Relaxed structures from a DFT study of the aqueous oxidation of the Si-Si bond of Si(OH)2-Si on an edge of a ten-atom cage cut from silicon and capped with H, as on a (100) face (a cluster model of silicon) by H2O2 with HCl; 3 further explicit waters, its parts already together, multistep oxidation

They can include metastable forms and fragments. Learned potentials proposed many of the starting structures.

The reactants' complex (1 Cl, 25 H, 7 O and 10 Si atoms, singlet), relaxed in B3LYP-D4 in a continuum of water:
43
pbc="F F F"
O 0.359 1.73 -0.648
Si 0.107 0.084 -0.503
O 0.325 -0.667 -1.973
Si -2.131 -0.313 0.089
Si -2.431 -2.615 0.422
Si -0.962 -3.364 2.093
Si -1.398 -2.198 4.084
Si -1.085 0.106 3.753
Si -2.556 0.849 2.081
Si 1.141 0.486 3.11
Si 1.616 -0.675 1.127
Si 1.259 -2.973 1.441
O 3.631 1.836 -1.271
O 2.582 2.674 -1.791
Cl 3.241 -0.841 -2.958
O -0.369 1.093 -4.046
O -1.449 2.932 -2.279
O 2.04 1.664 -4.177
H -2.381 2.811 -2.032
H 1.257 -0.795 -2.287
H -3.023 0.181 -1.001
H -2.172 -3.346 -0.849
H -3.836 -2.895 0.833
H -1.164 -4.826 2.315
H -0.486 -2.68 5.159
H -2.798 -2.458 4.523
H -1.365 0.835 5.024
H -3.961 0.622 2.522
H -2.377 2.31 1.858
H 1.37 1.944 2.904
H 2.051 0.031 4.198
H 3.022 -0.426 0.707
H 1.554 -3.705 0.178
H 2.181 -3.487 2.492
H 3.529 0.984 -1.77
H 1.773 2.368 -1.286
H -0.317 2.236 -1.17
H 0.977 1.46 -4.16
H -0.295 0.35 -3.403
H -0.827 1.805 -3.536
H -1.349 3.882 -2.448
H 2.482 0.783 -3.979
H 2.234 2.207 -3.349

The products' complex (1 Cl, 25 H, 7 O and 10 Si atoms, singlet), relaxed in B3LYP-D4 in a continuum of water:
43
pbc="F F F"
O -1.334 0.491 -1.143
Si 0.121 0.831 -0.445
O 0.555 2.406 -0.676
Si 1.742 -0.665 -1.221
Si 0.648 -2.707 -1.583
Si -0.097 -3.624 0.446
Si 1.807 -4.045 1.755
Si 2.863 -2.018 2.294
Si 3.487 -0.875 0.336
Si 1.393 -0.779 3.642
Si -0.552 -0.278 2.431
Si -1.579 -2.242 1.638
O -0.09 0.695 1.163
O -0.743 4.456 0.62
Cl -0.25 3.556 -3.447
O -2.337 4.266 -1.364
O -3.503 2.097 -0.79
O -1.285 0.592 -3.794
H -1.349 0.427 -2.142
H 0.422 2.783 -1.584
H 2.289 -0.154 -2.511
H -0.493 -2.493 -2.515
H 1.575 -3.689 -2.213
H -0.792 -4.913 0.158
H 2.742 -4.925 0.999
H 1.427 -4.751 3.01
H 4.107 -2.299 3.07
H 4.002 0.478 0.686
H 4.604 -1.632 -0.297
H 1.039 -1.588 4.842
H 2.041 0.481 4.103
H -1.519 0.498 3.254
H -2.046 -3.003 2.832
H -2.77 -1.914 0.806
H -0.592 0.035 -4.184
H -1.147 4.176 1.457
H -1.746 4.413 -0.528
H -2.869 3.387 -1.176
H -1.695 4.061 -2.113
H -2.769 1.438 -0.881
H -4.191 1.814 -1.414
H -0.176 3.701 0.333
H -0.938 1.512 -3.852

The products' complex (1 Cl, 25 H, 7 O and 10 Si atoms, singlet), relaxed in B3LYP-D4 in a continuum of water:
43
pbc="F F F"
O -1.261 0.547 -1.045
Si 0.193 0.783 -0.301
O 0.714 2.341 -0.53
Si 1.745 -0.832 -0.964
Si 0.48 -2.742 -1.46
Si -0.562 -3.572 0.474
Si 1.155 -4.218 1.94
Si 2.362 -2.326 2.63
Si 3.283 -1.219 0.769
Si 0.915 -0.963 3.881
Si -0.826 -0.224 2.493
Si -1.986 -2.053 1.57
O -0.113 0.686 1.296
O -1.211 4.183 -0.329
Cl 1.181 2.907 -3.51
O -1.042 4.954 -2.741
O -3.096 2.459 -0.271
O -1 0.644 -3.691
H -1.245 0.527 -2.045
H 0.978 2.564 -1.465
H 2.467 -0.363 -2.18
H -0.524 -2.407 -2.507
H 1.356 -3.821 -1.995
H -1.366 -4.772 0.098
H 2.059 -5.178 1.248
H 0.586 -4.903 3.135
H 3.495 -2.753 3.502
H 3.876 0.078 1.198
H 4.388 -2.066 0.24
H 0.358 -1.755 5.012
H 1.65 0.205 4.442
H -1.775 0.661 3.221
H -2.616 -2.782 2.708
H -3.072 -1.596 0.66
H -0.595 -0.17 -4.029
H -2.036 3.563 -0.265
H -1.181 4.561 -1.297
H -0.318 4.368 -3.079
H -0.713 5.861 -2.847
H -2.557 1.674 -0.537
H -3.426 2.258 0.619
H -0.425 3.558 -0.28
H -0.294 1.33 -3.765

An intermediate (1 Cl, 25 H, 7 O and 10 Si atoms, singlet), relaxed in B3LYP-D4 in a continuum of water:
43
pbc="F F F"
O -0.789 0.111 -1.414
Si 0.297 1.137 0.024
O -0.143 2.503 -0.891
Si 2.165 -0.183 -0.536
Si 1.52 -2.361 -1.128
Si 0.166 -3.299 0.545
Si 1.443 -3.45 2.508
Si 2.101 -1.296 3.173
Si 3.401 -0.357 1.456
Si 0.15 -0.067 3.628
Si -1.1 0.155 1.655
Si -1.74 -2.007 1.004
O 1.048 2.077 1.324
O 2.09 2.967 0.806
Cl 0.214 0.231 -4.322
O -3.411 0.791 -1.438
O -3.295 2.665 -3.429
O -0.767 2.834 -3.347
H -0.453 0.118 -2.352
H 0.173 3.34 -0.515
H 3.017 0.405 -1.609
H 0.818 -2.394 -2.437
H 2.736 -3.216 -1.254
H -0.256 -4.67 0.127
H 2.644 -4.299 2.265
H 0.647 -4.093 3.592
H 2.927 -1.396 4.413
H 3.9 0.982 1.885
H 4.603 -1.218 1.26
H -0.633 -0.829 4.644
H 0.482 1.253 4.226
H -2.31 0.996 1.897
H -2.476 -2.66 2.127
H -2.656 -1.985 -0.167
H -1.805 2.811 -3.403
H 2.871 2.668 1.306
H -3.989 0.022 -1.566
H -3.669 1.157 -0.576
H -1.754 0.348 -1.461
H -3.75 3.482 -3.17
H -3.47 2.016 -2.703
H -0.521 2.728 -2.356
H -0.427 1.984 -3.792

An intermediate (1 Cl, 25 H, 7 O and 10 Si atoms, singlet), relaxed in B3LYP-D4 in a continuum of water:
43
pbc="F F F"
O -0.839 2.418 -0.856
Si -0.141 0.974 -0.106
O -1.244 -0.011 -1.384
Si 1.781 -0.073 -0.969
Si 1.194 -2.24 -1.658
Si 0.14 -3.394 0.097
Si 1.684 -3.59 1.855
Si 2.289 -1.448 2.605
Si 3.287 -0.293 0.819
Si 0.361 -0.376 3.415
Si -1.196 -0.153 1.676
Si -1.767 -2.309 0.94
O 0.664 1.994 1.091
O 1.654 2.899 0.501
Cl -2.677 2.915 -3.174
O -0.319 4.723 0.003
O -0.77 0.509 -3.894
O -3.805 0.51 -1.435
H -1.446 2.481 -1.663
H -1.02 0.093 -2.366
H 2.408 0.674 -2.097
H 0.32 -2.21 -2.861
H 2.422 -3.004 -2.022
H -0.242 -4.759 -0.373
H 2.895 -4.321 1.388
H 1.087 -4.37 2.976
H 3.281 -1.577 3.713
H 3.766 1.038 1.288
H 4.487 -1.062 0.381
H -0.21 -1.224 4.501
H 0.704 0.943 4.012
H -2.41 0.583 2.135
H -2.275 -3.11 2.09
H -2.847 -2.262 -0.082
H -3.698 1.332 -1.966
H 2.399 2.8 1.12
H 0.548 4.483 0.391
H -0.876 4.996 0.751
H -0.674 3.38 -0.477
H -1.121 -0.144 -4.519
H -1.388 1.274 -3.938
H -2.247 0.107 -1.328
H -4.161 0.803 -0.581
